{"formula": "MoTcBr7", "sg": "P-1", "xc": "r2SCAN+rVV10", "remark": "the magnetic order is undecided", "site magnetic moment (max.) [μB]": 2.00, "μ_0M_s [T]": 0.03}
{"formula": "Bi₂KO₁₂Os₂ScTi", "sg": "P1", "xc": "HSE06", "site magnetic moment (max.) [μB]": 1.34, "μ_0M_s [T]": 0.00, "ferromagnetic stabilization energy relative to the lowest competing magnetic order [meV per magnetic atom]": -47.2}
{"formula": "D022-GeMn₃", "lab value": "ordered moment 3.4 μB (D0_22, for Mn, 298 K, composition Mn3.4Ge, site I), saturation magnetisation 0.09 T (D0_22, 298 K)", "xc": "r2SCAN", "site magnetic moment (max.) [μB]": 3.72, "μ_0M_s [T]": 0.60, "absolute DOS spin polarization at E_F [%]": 65, "ferromagnetic stabilization energy relative to the lowest competing magnetic order [meV per magnetic atom]": -139.8}
{"formula": "BiMoO₄", "sg": "P2₁/c", "xc": "r2SCAN+rVV10", "site magnetic moment (max.) [μB]": 0.07, "μ_0M_s [T]": 0.01, "absolute DOS spin polarization at E_F [%]": 26}
{"formula": "Co₃Fe₂Ge", "sg": "P3̄m1", "xc": "r2SCAN", "site magnetic moment (max.) [μB]": 3.14, "μ_0M_s [T]": 1.84, "absolute DOS spin polarization at E_F [%]": 71, "ferromagnetic stabilization energy relative to the lowest competing magnetic order [meV per magnetic atom]": 99}
{"formula": "CoI₇TiY", "sg": "P1̄", "xc": "r2SCAN+U+rVV10", "remark": "the magnetic order is undecided", "site magnetic moment (max.) [μB]": 2.61, "μ_0M_s [T]": 0.00, "ferromagnetic stabilization energy relative to the lowest competing magnetic order [meV per magnetic atom]": -18.3}
{"formula": "FeGe₃Mn₃", "sg": "Pmma", "xc": "r2SCAN", "site magnetic moment (max.) [μB]": 3.58, "μ_0M_s [T]": 1.32, "absolute DOS spin polarization at E_F [%]": 28, "ferromagnetic stabilization energy relative to the lowest competing magnetic order [meV per magnetic atom]": 18}
{"formula": "Cu₇Ni₂H₆Si₁₂CO₃₈", "sg": "P1̄", "xc": "r2SCAN+U+rVV10", "remark": "the magnetic order is undecided", "site magnetic moment (max.) [μB]": 1.72, "μ_0M_s [T]": 0.15, "ferromagnetic stabilization energy relative to the lowest competing magnetic order [meV per magnetic atom]": 0.0}
{"formula": "AsCrFMn", "sg": "Pmmn", "xc": "r2SCAN+rVV10", "site magnetic moment (max.) [μB]": 3.99, "μ_0M_s [T]": 0.00, "absolute DOS spin polarization at E_F [%]": 0.00, "ferromagnetic stabilization energy relative to the lowest competing magnetic order [meV per magnetic atom]": -172}
{"formula": "Ni₂O₆W", "sg": "Pbcn", "xc": "r2SCAN+U", "site magnetic moment (max.) [μB]": 1.69, "μ_0M_s [T]": 0.00, "ferromagnetic stabilization energy relative to the lowest competing magnetic order [meV per magnetic atom]": -10}
{"formula": "Gd₂NbO₅", "sg": "P2/c", "xc": "r2SCAN", "site magnetic moment (max.) [μB]": 6.89, "μ_0M_s [T]": 0.00, "ferromagnetic stabilization energy relative to the lowest competing magnetic order [meV per magnetic atom]": -26}
{"formula": "BaCoN", "sg": "Pnma", "xc": "r2SCAN", "site magnetic moment (max.) [μB]": 1.54, "μ_0M_s [T]": 0.33, "absolute DOS spin polarization at E_F [%]": 54, "ferromagnetic stabilization energy relative to the lowest competing magnetic order [meV per magnetic atom]": 5}
{"formula": "CuO₂₀V₈", "sg": "P2/m", "xc": "r2SCAN", "remark": "the magnetic order is undecided", "site magnetic moment (max.) [μB]": 0.12, "μ_0M_s [T]": 0.03, "absolute DOS spin polarization at E_F [%]": 99}
{"formula": "Cu₂NdO₄", "sg": "C2/c", "xc": "r2SCAN", "remark": "4f moments left out", "site magnetic moment (max.) [μB]": 0.56, "μ_0M_s [T]": 0.00, "ferromagnetic stabilization energy relative to the lowest competing magnetic order [meV per magnetic atom]": -2}
{"formula": "In₂O₅Ru", "sg": "Pnma", "xc": "r2SCAN", "site magnetic moment (max.) [μB]": 0.77, "μ_0M_s [T]": 0.00, "ferromagnetic stabilization energy relative to the lowest competing magnetic order [meV per magnetic atom]": -83}
{"formula": "CaMoNiO₆", "sg": "Pc", "xc": "r2SCAN+U", "site magnetic moment (max.) [μB]": 1.67, "μ_0M_s [T]": 0.00, "ferromagnetic stabilization energy relative to the lowest competing magnetic order [meV per magnetic atom]": -16}
{"formula": "Nb2Co3As6", "sg": "C2/m", "xc": "r2SCAN+rVV10", "site magnetic moment (max.) [μB]": 1.37, "μ_0M_s [T]": 0.00, "absolute DOS spin polarization at E_F [%]": 0.00, "ferromagnetic stabilization energy relative to the lowest competing magnetic order [meV per magnetic atom]": -14.9}
{"formula": "Co₃Cu₂O₅", "sg": "C2/m", "xc": "r2SCAN+U", "site magnetic moment (max.) [μB]": 2.57, "μ_0M_s [T]": 0.00, "ferromagnetic stabilization energy relative to the lowest competing magnetic order [meV per magnetic atom]": -82}
{"formula": "CrMo₂Ni₃Si₃", "sg": "Pnma", "xc": "r2SCAN", "site magnetic moment (max.) [μB]": 3.01, "μ_0M_s [T]": 0.00, "absolute DOS spin polarization at E_F [%]": 0.00, "ferromagnetic stabilization energy relative to the lowest competing magnetic order [meV per magnetic atom]": -136}
{"formula": "O₅Ti₃", "sg": "P1̄", "xc": "r2SCAN+U", "site magnetic moment (max.) [μB]": 0.64, "μ_0M_s [T]": 0.13, "ferromagnetic stabilization energy relative to the lowest competing magnetic order [meV per magnetic atom]": -10}
{"formula": "Al₂CuO₄", "sg": "P4₂/mcm", "xc": "r2SCAN+U+rVV10", "site magnetic moment (max.) [μB]": 0.70, "μ_0M_s [T]": 0.00, "ferromagnetic stabilization energy relative to the lowest competing magnetic order [meV per magnetic atom]": -11}
{"formula": "NbCo", "sg": "Pnma", "xc": "r2SCAN", "site magnetic moment (max.) [μB]": 1.12, "μ_0M_s [T]": 0.00, "absolute DOS spin polarization at E_F [%]": 0.00, "ferromagnetic stabilization energy relative to the lowest competing magnetic order [meV per magnetic atom]": -39.9}
{"formula": "Fe₃O₄", "sg": "P2₁/m", "lab value": "Fe3O4 (Fd-3m): ordered moment 3.82 μB (for Fe, A site, polarized neutron diffraction); Fe3O4 (spinel, Fd-3m): saturation magnetisation 0.6 T (298 K)", "xc": "r2SCAN+U", "site magnetic moment (max.) [μB]": 3.96, "μ_0M_s [T]": 0.00, "ferromagnetic stabilization energy relative to the lowest competing magnetic order [meV per magnetic atom]": -171}
{"formula": "GeRu2O7", "sg": "C2221", "xc": "r2SCAN+rVV10", "site magnetic moment (max.) [μB]": 1.05, "μ_0M_s [T]": 0.00}
{"formula": "LaCmAu₂", "sg": "Pbcm", "xc": "r2SCAN", "site magnetic moment (max.) [μB]": 6.93, "μ_0M_s [T]": 0.00, "absolute DOS spin polarization at E_F [%]": 0.00, "ferromagnetic stabilization energy relative to the lowest competing magnetic order [meV per magnetic atom]": -37}
{"formula": "GaNi₂Ta₃", "sg": "C2/m", "xc": "r2SCAN", "remark": "the magnetic order is undecided", "site magnetic moment (max.) [μB]": 0.14, "μ_0M_s [T]": 0.01, "absolute DOS spin polarization at E_F [%]": 4, "ferromagnetic stabilization energy relative to the lowest competing magnetic order [meV per magnetic atom]": 1}
{"formula": "AlCo₄Fe₂Ge", "sg": "R3̄m", "xc": "r2SCAN", "site magnetic moment (max.) [μB]": 3.03, "μ_0M_s [T]": 1.40, "absolute DOS spin polarization at E_F [%]": 100, "ferromagnetic stabilization energy relative to the lowest competing magnetic order [meV per magnetic atom]": 182}
{"formula": "Mn2NiAs2", "sg": "P-4m2", "xc": "r2SCAN", "site magnetic moment (max.) [μB]": 3.81, "μ_0M_s [T]": 0.00, "absolute DOS spin polarization at E_F [%]": 0.00, "ferromagnetic stabilization energy relative to the lowest competing magnetic order [meV per magnetic atom]": -21}
{"formula": "FeO₃Rh", "sg": "R3m", "xc": "r2SCAN+U", "site magnetic moment (max.) [μB]": 3.72, "μ_0M_s [T]": 0.00, "ferromagnetic stabilization energy relative to the lowest competing magnetic order [meV per magnetic atom]": -265}
{"formula": "CuFMnO₅Te", "sg": "Pna2₁", "xc": "r2SCAN+U", "site magnetic moment (max.) [μB]": 3.29, "μ_0M_s [T]": 0.00, "ferromagnetic stabilization energy relative to the lowest competing magnetic order [meV per magnetic atom]": -18}
{"formula": "As₃CrFe₃", "sg": "C2/m", "xc": "r2SCAN+rVV10", "remark": "the magnetic order is undecided", "site magnetic moment (max.) [μB]": 3.10, "μ_0M_s [T]": 0.95, "absolute DOS spin polarization at E_F [%]": 10, "ferromagnetic stabilization energy relative to the lowest competing magnetic order [meV per magnetic atom]": -7}
{"formula": "GaLi₂Mn₂Te₅", "sg": "C2", "xc": "r2SCAN", "site magnetic moment (max.) [μB]": 4.26, "μ_0M_s [T]": 0.34, "absolute DOS spin polarization at E_F [%]": 100, "ferromagnetic stabilization energy relative to the lowest competing magnetic order [meV per magnetic atom]": 29}